Calculated properties

## Si vacancy defect near the (110) Si/SiO$_{2}$ interface, 6.7 Å into Si from interface 1, 4-fold Si-coordinated site
TASK results
remark: one site in one model; the same calculation in HSE06 missed its lab check
thermodynamic transition level ε(0/-1) relative to the Si valence band maximum: 0.62 eV